[DFT-r2SCAN] MgZrPd2 [Fm-3m], (110) surface, 4.6 Å film: mean distance to the closest neighbouring atom = 2.652 angstrom, vertical distance between the film's topmost and bottommost nuclei = 2.661 angstrom, shortest interatomic distance = 2.600 angstrom
[MACE-MPA-0 (machine-learned potential)] orthorhombic SrCa5HfO8 [Immm]: E_form = -3.21 eV atom⁻¹
[SCAN+rVV10] trigonal Sb4TeSe3Br4 [P3m1]: mean atomic volume = 30.8 Å3/atom
[optB88-vdW] rhombohedral CoPtNiSi3 [R3m], (11-20) surface, t_film = 7.4 Å (remark: doubtful: the cells may differ in a second way, such as a distortion that only some of them made, so their differences needn't come from the stated change): density of states N(E) averaged over approximately EF ± 0.2 eV = 0.530 states/eV per atom
[vdW-DF3-opt2] hexagonal HgP2 [P6_3/mmc]: computed max. energy gap near EF = 0.330 eV, computed energy separation between the highest filled and lowest empty states = 0.330 eV
[DFT-HSE06] trigonal ZrTa3V8 [P3m1], neutral Vac_V (site 3 of 4), relative to the pure elements, supercell of 36 atoms (remark: doubtful: it includes the strain energy of another functional's geometry): E_form = 2.55 eV
[DFT-HSE06] orthorhombic V3CrMn [Cmcm] (remark: doubtful: it includes the strain energy of another functional's geometry): E_form = 0.30 eV atom⁻¹
[DFT-r2SCAN] cubic Ba3Bi4O12 [Im-3], neutral V_Bi, 38-atom simulation cell: density of states N(E) averaged over approximately EF ± 0.4 eV = 0.605 states/eV per atom
[DFT-PBEsol] orthorhombic ScPtZn [Cmcm], neutral Sc_Zn, 36-atom simulation cell: density of states N(E) averaged over approximately EF ± 0.4 eV = 0.506 states/eV per atom
[DFT-PBEsol] tetragonal silver indium telluride [I-42d]: bulk modulus B = 44 GPa; vs measured: bulk modulus 29.6 GPa (chalcopyrite)
[DFT-PBEsol] orthorhombic Fe4CoNi3Pt4 [Imm2]: E_form = -0.10 eV atom⁻¹
[LDA (VWN)] tetragonal VMo8 [I4/mmm]: computed band gap = 0.00 eV
[SOGGA11] hexagonal Sc3Co2In4 [P-6], Mn_Co (6-fold site), 1 in every 6 substituted (remark: doubtful: it includes the strain energy of another functional's geometry): substitution energy E_sub = 0.51 eV
[r²SCAN+SOC] CdI2-type zirconium ditelluride, Ba_Zr, 1 in every 9 substituted (remark: doubtful: it includes the strain energy of another functional's geometry): substitution energy E_sub = 1.15 eV
[DFT-HSE06] hexagonal CaAuAs [P6_3mc], (11-20) surface, t_film = 11.0 Å: computed band gap = 1.09 eV
[DFT-r2SCAN] monoclinic Ca2PtAu [P2_1/m], (010) surface, t_film = 6.6 Å: mean distance to the closest neighbouring atom = 2.881 angstrom, vertical distance between the film's topmost and bottommost nuclei = 4.356 angstrom, shortest interatomic distance = 2.777 angstrom